Computed values

## ZrOTe [P4/nmm], I substituting for Te, 1 in 8
r²SCAN+D3(BJ) results
remark: doubtful
computed widest gap near the Fermi level: 0.924 eV